DFT results

DFT (LDA) predicts that RbCdP (P4/nmm, no. 129) has an electron effective mass m* of 0.10 m₀.
DFT-PBEsol predicts that Zn2PCl2 (C2/m) has an electron effective mass m* of 0.37 m₀.
HSE06+D3(BJ) predicts that ordered In₀.₅Ga₀.₅S (R3m, no. 160) (remark: doubtful) has an electron effective mass m* of 0.47 m₀.
DFT-PBEsol gives ordered AlAs₀.₈Sb₀.₂ (I4̄m2, no. 119) (remark: doubtful) an electron effective mass m* of 0.34 m₀.
HLE16 gives CaSnTe₂ (P4/mmm, no. 123) an electron effective mass m* of 0.16 m₀.
TASK gives Ag₂AlBTe₂Se₂ (C2, no. 5) an electron effective mass m* of 0.21 m₀.
DFT-PBEsol gives ZnSiN2 (R-3m) an electron effective mass m* of 0.43 m₀.
r2SCAN+D3(BJ)-ATM+SOC gives CsAg₂I₃ (Immm, no. 71) (remark: doubtful) an electron effective mass m* of 0.27 m₀.